orthorhombic Ba₂CeZnS₅ in Cmc2₁, no. 36
functional: r2SCAN+rVV10
electron effective mass mn* (density of states): 31 m0
effective conduction band density of states (300 K): 4.2e+21 cm^-3
energy separation between the two lowest conduction bands: 0.00 eV
hole effective mass mh*: 1.4 m0
mh* (DOS): 1.8 m0
VB effective density of states at 300 K: 6.1e+19 cm^-3

C18H34N4O10U in P-1
functional: r2SCAN+rVV10
U-site Vzz: 105 ×10²¹ V/m²
asymmetry parameter of the electric field gradient at U: 0.36

orthorhombic La₂Au₃Sn in Pmm2, no. 25
functional: r²SCAN
shear modulus: 28.1 GPa
Young's modulus E: 75.2 GPa
Poisson's ratio σ: 0.34
crystal density: 10.9 g cm⁻³
K: 71.7 GPa
universal anisotropy factor AU: 0.46

monoclinic RaPb₅S₆ in C2/m, no. 12
functional: r2SCAN shifted to the HSE06 gap+SOC
calculated excess of the optical onset over the energy gap: 0.20 eV
direct-transition absorption onset at α = 10 × 10⁴ cm⁻¹: 1.78 eV
α_direct at λ = 589 nm: 19 per μm
η_max of an ideal 0.5 μm thick solar cell (direct transitions only): 28.1 %

tetragonal CaRuGe₃ in I4mm, no. 107
functional: r²SCAN
reflectance (λ = 450 nm): 48 %
reflectance (λ = 550 nm): 55 %
reflectance (λ = 633 nm): 60 %
reflectance (λ = 650 nm): 62 %

triclinic CuMn₂(AsO₄)₂ in P1̄, no. 2
functional: r2SCAN+U
band gap pressure coefficient: -39.7 meV/GPa
calculated change in band gap per unit volumetric strain: 2.32 eV
calculated hydrostatic deformation potential of the lowest direct gap (dE/d ln V): 2.24 eV
volume dependence of the magnetic moment, ∂ln m/∂ln V: 0.07
K: 58.3 GPa

rhombohedral Y₈Au₃Te₄Se in R3̄m, no. 166
functional: r2SCAN+rVV10
reflectance (λ = 450 nm): 28 %
reflectance (λ = 550 nm): 29 %
reflectance (λ = 633 nm): 25 %
reflectance (λ = 650 nm): 25 %

rhombohedral Ca₃Cu₇Ag₂ in R3̄m, no. 166
functional: r²SCAN
ε′(633 nm): -10
imaginary part of the dielectric function at 633 nm: 6.3

C14H16CuN2O6 in P21/c
functional: r2SCAN+rVV10
avg. spin mag. moment per Cu (own + induced): 1 μ_B

rhombohedral Ca₂IrAl₃ in R3̄m, no. 166
functional: r²SCAN
density of states at the Fermi level: 0.45 per eV per atom

monoclinic Sn₂GeS₄ in P2₁/c, no. 14
functional: r2SCAN+SOC
valence-band spin splitting: 0.00 meV
spin-splitting parameter α of the valence band: 0.00 eV Å
conduction-band spin splitting: 0.00 meV
conduction band spin splitting parameter αc: 0.00 eV Å

hexagonal Ca₃PdSn₃Bi₂ in P6̄2m, no. 189
functional: r2SCAN+rVV10
density of states at the Fermi level with spin-orbit coupling: 0.43 per eV per atom

hexagonal Pd₅AuIn₃ in P6₃/mcm, no. 193
functional: r²SCAN
ωp: 5.10 eV
RMS Fermi velocity: 7.10 ×10⁵ m/s
bulk resistivity × electron mean free path: 14.2 ×10⁻¹⁶ Ω m²
lowest plasma frequency ωp: 4.99 eV
maximum plasma frequency: 5.16 eV
resistivity–mean free path product along the best axis: 14.0 ×10⁻¹⁶ Ω m²

Y2RuAg in P4/mmm
functional: r²SCAN
average volume of yttrium atoms by Bader partitioning: 15.8 Å3
average volume of ruthenium atoms by Bader partitioning: 27.2 Å3
average volume of silver atoms by Bader partitioning: 28.2 Å3

tetragonal TaNiIrZn in I4̄m2, no. 119
functional: r²SCAN
imaginary part of the interband dielectric function at 3 eV: 17
imaginary part of the interband dielectric function at 5 eV: 12

monoclinic Mn₃OF₅ in Cm, no. 8
functional: r2SCAN+U
manganese 3d occupation number per atom: 5.0
DOS-weighted average of E − E_VBM over occupied Mn 3d states: -3.30 eV
oxygen 2p occupation number per atom: 5.1
DOS-weighted average of E − E_VBM over occupied O 2p states: -3.62 eV
fluorine 2p occupation number per atom: 5.7
DOS-weighted average of E − E_VBM over occupied F 2p states: -5.63 eV

triclinic C₉H₁₆DyNaO₉ in P1̄, no. 2
functional: r2SCAN+rVV10
ratio of bulk to shear moduli (K/G): 1.64
longitudinal speed of sound: 3.25 km s⁻¹
transverse sound velocity: 1.89 km s⁻¹
average elastic wave velocity vm: 2.09 km s⁻¹
TD: 297 K
theoretical minimum κL: 0.89 W m⁻¹ K⁻¹

orthorhombic Ti₃Pt₃Zn₂ in Immm, no. 71
functional: r²SCAN
Ti 3d partial density of states at the Fermi level per eV per Ti atom: 0.75
Pt 5d partial density of states at the Fermi level per eV per Pt atom: 0.16
Zn 3d partial density of states at the Fermi level per eV per Zn atom: 0.009

monoclinic C₈H₁₂N₆O₄ in P2₁/c, no. 14
functional: r2SCAN+rVV10
me*: 3.90 m0

tetragonal YRh₄Zn₈ in I4/mmm, no. 139
functional: r²SCAN
shortest Rh–Zn distance: 2.54 Å
shortest Y–Zn distance: 2.87 Å

tetragonal SrPtGa₃ in I4mm, no. 107
functional: r²SCAN
absorption cross section per unit volume of a small sphere in water from 400 to 700 nm: 25 μm²/μm³
absorption cross section per unit volume of a small sphere in water from 700 to 1350 nm: 3.8 μm²/μm³

rhombohedral Ni₃Ge₂S₂ in R3̄m, no. 166
functional: r²SCAN
shortest Ni–S distance: 2.14 Å
shortest Ni–Ge distance: 2.57 Å
shortest Ge–S distance: 2.64 Å

tetragonal YFeCuSi₂ in I4̄m2, no. 119
functional: r²SCAN
bulk modulus K: 123 GPa

YTa6Sn6 in P6/mmm
functional: r²SCAN
yttrium 4d occupation number per atom: 2.2
EF-referenced center of mass of the occupied Y 4d partial DOS: -2.08 eV
tantalum 5d occupation number per atom: 4.1
EF-referenced center of mass of the occupied Ta 5d partial DOS: -2.20 eV
tin 5s occupation number per atom: 1.3
EF-referenced center of mass of the occupied Sn 5s partial DOS: -7.91 eV